## GdTeCl (space group P4/nmm)
r²SCAN+rVV10 shifted to the HSE06 gap results
refractive index at long wavelengths: 2.89
electronic permittivity: 8.38
refractive index at 589 nm: 3.26
birefringence at long wavelengths: 0.201
birefringence at 589 nm: 0.264
onset of direct absorption at 1 per μm: 1.53 eV

## URuSn (space group P-62m)
r2SCAN meta-GGA results
resistivity times mean free path along worst axis: 94.6 ×10⁻¹⁶ Ω m²

## Rb2MgHF3 (space group Immm, #71)
r²SCAN shifted to the HSE06 gap results
refractive index at 589 nm (along a): 1.52
refractive index at 589 nm (along b): 1.51
refractive index at 589 nm (along c): 1.51

## ZrOSe (space group P4/nmm)
r2SCAN meta-GGA results
nearest neighbours (Zr–O): 2.21 Å
nearest neighbours (Zr–Se): 2.88 Å

## VPd12Bi3 (space group P4/mmm, #123)
r2SCAN meta-GGA results
formation energy: -0.23 eV per atom

## Zn2In2O5 (space group P63/mmc)
r²SCAN+SOC results
r2SCAN gap with the coupling: 1.27 eV
expt.: Zn2In2O5 (phase not stated): band gap = 2.9 eV (3.6e+20 carriers per cm³)

## Hf3Pt3Zn2 (space group P6_3/mcm, #193)
r2SCAN meta-GGA results
wavelength (dip in reflectance): 390 nm
reflectance (dip in reflectance): 42 %

## half-Heusler TiRhSb
r2SCAN meta-GGA results
gap slope with pressure: 4.1 meV/GPa
calculated gap slope with log volume: -0.64 eV
calculated least direct gap slope with log volume: -2.11 eV
hydrostatic bulk modulus: 155 GPa